Calculated properties

Ge(111), with one H on each top Ge atom, after adsorbing 1.6 HCl per nm², 1.25 nm² cell / r2SCAN+rVV10 (remark: a rebuilt layer, which a real surface needn't reach) / mean Bader charge per added hydrogen atom bonded to 1 Cl 0.33 e / mean H-Cl bond distance for added H coordinated to 1 Cl 1.297 Å
O/ZrN(100) with 14.3 O atoms nm⁻² adsorbed on the originally clean surface, 0.84 nm² cell / r2SCAN+rVV10 (remark: a rebuilt layer, which a real surface needn't reach; the slab may be too thin) / mean Bader charge per added oxygen atom bonded to 3 Zr -1.34 e / mean O-Zr bond distance for added O coordinated to 3 Zr 2.127 Å
GaN(10-10) whose top Ga and N atoms bear one F and one H respectively, with 3 F substituted for each of 4.1 N per nm², 0.99 nm² cell / r2SCAN+rVV10 / ⟨Q_Bader⟩ for added F bound to 3 Ga, the highest of which is more than 0.6 Å above it -0.80 e / ⟨d(F–Ga)⟩ for added F with 3-fold Ga coordination and at least one bonded Ga more than 0.6 Å above it 2.108 Å
Br-covered Si(111) at 1.3 Br atoms/nm², starting from the clean (2×2) reconstruction with adatoms and rest atoms, 1.53 nm² cell / r2SCAN+rVV10 / mean Bader charge per added bromine atom bonded to 1 Si -0.70 e / mean Br-Si bond distance for added Br coordinated to 1 Si 2.256 Å